First-principles data

Pd2W (Immm) was studied in PET-OMAD-S (machine-learned potential), where its volume equals 14.6 Å³ per atom. LiSnAs (R-3m) (-3% biaxial strain in the (10-10) plane) was studied in PET-OMAD-S (machine-learned potential), where its lowest optical phonon at the zone centre (negative if imaginary) equals 67.23 cm⁻¹. Cs2Sb2SeTe3 (P1) was studied in r2SCAN+D4, where its mean electron effective mass equals 0.71 electron masses. ScAg2CsP2O8 (P-3m1) was studied in DFT (PBEsol), where its theoretical smallest direct gap equals 2.417 eV. Within PET-OMAD-S+D3(BJ) (machine-learned potential), Bi2SeTe2 (C2/m) is found to have a highest zone-centre vibration of the computed cell of 148.7 cm⁻¹. indium monofluoride (InF) (P4/nmm) was studied in rVV10, where its highest zone-centre vibration of the computed cell equals 233.8 cm⁻¹. Y2S3 (C2/m) (on the lattice of Sc2S3) was studied in DFT (PBEsol), where its theoretical band gap equals 0.59 eV. Measurements on unstrained Y2S3 (monoclinic, P21/m) find a band gap of 2.58 eV. Within HISS, CoNi3Cu2Sn2 (Fmmm) (at 1.5 GPa) is found to have a volume of 12.6 Å³ per atom.